| Compound | Space group | System | experiment | Theory | Remark | Result |
|---|---|---|---|---|---|---|
| Cs2HfBr5I | I4mm | -2% biaxial strain in the (110) plane | - | HSE06 hybrid DFT | - | out-of-plane strain normal to (110) 1.744 % |
| ordered PbSn₀.₅Si₁.₅C₃ | No. 1 | - | - | SevenNet-l3i5 (machine-learned potential) | without LO-TO splitting | highest optical phonon frequency at Γ 1083 1/cm |
| ordered BaZnGe₀.₅Sn₀.₅ | No. 187 | +3% [0001] uniaxial strain | - | r2SCAN meta-GGA | - | calculated band gap 0.00 eV |
| CuAlSiTe₄ | No. 82 | (001) in-plane biaxial strain of -1% | - | DFT (PBEsol) | - | mean atomic volume 28.4 Å³/atom |
| YAl₂ | No. 227 | - | - | MACE-MPA-0 (machine-learned potential) | - | mean atomic volume 20.4 Å³/atom |
| ZrSnSi2O8 | I-4 | -1.5% biaxial strain in the (001) plane | - | mBJ | doubtful | directionally averaged hole effective mass (harmonic mean) 2.078 m₀ |
| SnO | Cmce | at 6 GPa | SnO (P4/nmm) at ambient pressure: smallest direct gap = 2.27 eV | HSE06+D3 | - | calculated smallest direct gap 2.096 eV; directionally averaged hole effective mass (harmonic mean) 0.709 m₀ |
| In₆PAs₅ | No. 21 | (100) in-plane biaxial strain of +1% | - | DFT (PBEsol) | - | elastic strain energy 1.023 meV per atom; direction-averaged in-plane stress σip (positive for tension) 0.722 GPa |